Simulation summary

Al₃CuNbTa [R3m, No. 160] (under uniaxial strain of -2% in the [11̄00] direction) was studied in PET-MAD-S 1.6 (machine-learned potential), where its lowest q = 0 optical phonon frequency ν_opt (minus sign if imaginary) equals 119.1 cm^-1.
Ge₅Si₃W₄ [Imm2, No. 44] was studied in r2SCAN, where its lowest q = 0 optical phonon frequency ν_opt (minus sign if imaginary) equals 130.3 cm^-1.
Within r²SCAN+D3(BJ), CaFO [C2/m, No. 12] is found to have a lowest q = 0 optical phonon frequency ν_opt (minus sign if imaginary) of 146.8 cm^-1, an orientationally averaged electronic relative permittivity εr,∞ of 2.583 and a mean long-wavelength refractive index of 1.607.
Within r2SCAN, F₆Ga₂Pd [Fm3̄m, No. 225] is found to have a lowest q = 0 optical phonon frequency ν_opt (minus sign if imaginary) of -44.57 cm^-1, an orientationally averaged electronic relative permittivity εr,∞ of 3.314, a mean long-wavelength refractive index of 1.821 and a signed birefringence (nε − nω) of 0.000.
Ag₃Zr [P6₃/mmc, No. 194] was studied in EAM (force field), where its lowest q = 0 optical phonon frequency ν_opt (minus sign if imaginary) equals 48.56 cm^-1.
Within MACE-MPA-0 (machine-learned potential), Ca₂H₅Ir [I4mm, No. 107] is found to have a lowest q = 0 optical phonon frequency ν_opt (minus sign if imaginary) of 133.9 cm^-1.
Within r2SCAN, MgNiPt₂ [Cmmm, No. 65] ([010]–[100] shear strain: +2.25%) is found to have a lowest q = 0 optical phonon frequency ν_opt (minus sign if imaginary) of 66.08 cm^-1.
Within GAM, TiRu3 [Pm-3m] is found to have a lowest q = 0 optical phonon frequency ν_opt (minus sign if imaginary) of 170.4 cm^-1.
Within PET-OMat-S (machine-learned potential), CaSn₂Te₃ [P3̄m1, No. 164] is found to have a lowest q = 0 optical phonon frequency ν_opt (minus sign if imaginary) of 39.19 cm^-1, a Tr(κL)/3 at 300 K of 0.957 W/(m K), a phonon thermal conductivity κph in the plane normal to c at 300 K of 1.009 W/(m K), a c-axis κ_lat at 300 K of 0.855 W/(m K) and a direction-averaged lattice contribution to the thermal conductivity at 300 K with every element isotopically pure of 0.962 W/(m K).
FeHf₂Mn₃ [R3̄m, No. 166] (under uniaxial strain of +1% in the [0001] direction) was studied in r2SCAN (remark: doubtful), where its lowest q = 0 optical phonon frequency ν_opt (minus sign if imaginary) equals 150.0 cm^-1.
Within r2SCAN, MnNi4Ga3 [R-3m] is found to have a lowest q = 0 optical phonon frequency ν_opt (minus sign if imaginary) of 81.25 cm^-1.
Within PBE0, CdCu₂SSe₃Si [Cm, No. 8] (under uniaxial strain of -1.6% in the [100] direction) is found to have a lowest q = 0 optical phonon frequency ν_opt (minus sign if imaginary) of 51.86 cm^-1.